DFT results

B-doped wurtzite Al₀.₆₇Sc₀.₃₃N with B on 16.7% of cation sites, fully relaxed, single Al₂₄Sc₁₆B₈N₄₈ SQS / DFT-LDA / longitudinal sound speed along c at open circuit 8.30 km/s
Lu-doped wurtzite Al₀.₆₇Sc₀.₃₃N with Lu on 16.7% of cation sites, fully relaxed, single Al₂₄Sc₁₆Lu₈N₄₈ SQS / HSE / longitudinal sound speed along c at open circuit 6.89 km/s
wurtzite Al0.75Sc0.25N with La on 16.7% of the cation sites, stress-free, one quasi-random Al28Sc12La8N48 cell / HSE / longitudinal sound speed along c at open circuit 7.62 km/s
Y-doped wurtzite Al₀.₆₇Sc₀.₃₃N with Y on 16.7% of cation sites, fully relaxed, single Al₂₄Sc₁₆Y₈N₄₈ SQS / DFT-LDA / longitudinal sound speed along c at open circuit 7.60 km/s
wurtzite AlN co-doped with Zn (8.33% of cation sites) and Ti (8.33% of cation sites), film orientation (0001), +1% biaxial strain, Al₄₀Zn₄Ti₄N₄₈ simulation cell, one quasi-random structure / GGA-PBEsol (remark: not checked against measurements) / longitudinal sound speed along c at open circuit 9.45 km/s
wurtzite AlN doped with Zr (6.25% of cation sites), charge-compensated by cation vacancies (2.08% of cation sites), film orientation (0001), +2% biaxial strain, Al₄₄Zr₃N₄₈ simulation cell, one quasi-random structure / GGA-PBEsol (remark: not checked against measurements) / longitudinal sound speed along c at open circuit 9.38 km/s
wurtzite AlN doped with 8.33% B on the cation sites, with the dopants aligned in continuous columns along the c axis, Al₄₄B₄N₄₈ supercell, zero stress / r²SCAN / longitudinal sound speed along c at open circuit 11.24 km/s
wurtzite Al0.67Sc0.33N with Ti on 2.08% of the cation sites and C on 2.08% of the anion sites, stress-free, one quasi-random Al31Sc16TiCN47 cell / r2SCAN+rVV10 / longitudinal sound speed along c at open circuit 8.73 km/s